Computed values

[r2SCAN+rVV10] WMo2(010) surface in No. 65, 19.8 Å film: work function = 4.83 eV
[PBEsol] InGa2Sb3(100) surface in No. 119, 6.6 Å film (remark: doubtful): work function = 4.53 eV
[PBEsol] aluminum(001) surface, 4.0 Å film: work function = 4.49 eV [observed: work function 4.41 eV (fcc, (001) face)]
[LDA] SnMoS4 in No. 12, atomically thin sheet, 2 layers: work function = 6.19 eV
[PBE] D019 NbCo3(0001) surface, 4.1 Å film: work function = 4.65 eV
[WC] HfPtBi in I4mm, (110) surface, 12.1 Å film: work function = 4.03 eV
[PBE] α-molybdenum digermanide(010) surface, 5.2 Å film: work function = 4.55 eV
[PBEsol] palladium, (111)-oriented slab, about 9 Å thick, with Co for the outermost Pd: work function = 4.90 eV
[LDA] VSnS4 in No. 10, atomically thin sheet, 1 layer: work function = 6.06 eV
[PBEsol] CaB6 in Pm-3m, (110) surface, 14.6 Å film: work function = 5.13 eV [observed: CaB6 (Pm-3m): work function 2.86 eV (thermionic emitter)]
[PBEsol] NiAgAl2 in R-3m, (11-20) surface, 4.2 Å film: work function = 4.47 eV
[PBEsol] LaPtGe(110) surface in No. 109, 7.5 Å film: work function = 3.60 eV
[r2SCAN] Mo3CrN4(11-20) surface in No. 187, 4.2 Å film (remark: doubtful): work function = 4.08 eV
[PBEsol] SbTe2I(001) surface in No. 51, 11.3 Å film: work function = 5.00 eV
[PBEsol] CGeSi4(010) surface in No. 44, 5.4 Å film: work function = 5.11 eV
[PBE] In2GaPSb2 in Imm2, (010) surface, 20.0 Å film: work function = 4.44 eV
[PBEsol] ordered PdGe0.5Si0.5(100) surface in No. 31, 8.7 Å film: work function = 4.66 eV
[LDA] Al2Cu(100) surface in No. 12, 11.9 Å film: work function = 4.30 eV
[PBE] niobium diselenide, Va(Se)^× in a sheet, 36-atom cell (remark: doubtful): work function = 5.01 eV
[PBE+D3(BJ)] AsNbS4 in No. 8, atomically thin sheet, 1 layer (remark: doubtful): work function = 5.76 eV
[r2SCAN] Ag2In5, (001)-oriented slab, about 7 Å thick ({210} on the underlying cubic axes): work function = 4.28 eV
[PBE] FeB-type TiSi in Pnma, (100) surface, 9.7 Å film: work function = 2.96 eV
[PBEsol] Na2Pt(10-10) surface in No. 194, 4.2 Å film: work function = 2.04 eV
[PBE] gamma-TiAl in P4/mmm, (110) surface, 8.0 Å film: work function = 4.05 eV
[PBE] titania, (100)-oriented slab, about 14 Å thick, with Se for the outermost O: work function = 5.55 eV
[r2SCAN] RuNiAl6(11-20) surface in No. 187, 10.4 Å film: work function = 4.58 eV
[PBE] rutile VO2 in P42/mnm, (100) surface, 9.1 Å film: work function = 5.60 eV [observed: VO2 (P21/c): work function 4.81 eV]
[revPBE] WGeSi in I4mm, (100) surface, 9.9 Å film: work function = 4.70 eV
[PBEsol] copper, (111)-oriented slab, about 10 Å thick, with Ni for the outermost Cu: work function = 5.29 eV
[PBE] W2MoSi6(001) surface in No. 21, 13.2 Å film: work function = 4.26 eV
[PBE+D3(BJ)] ordered In0.8Al0.2N(110) surface in No. 12, 6.1 Å film: work function = 4.69 eV
[PBEsol] rutile cobalt fluoride(001) surface, 8.0 Å film: work function = 4.83 eV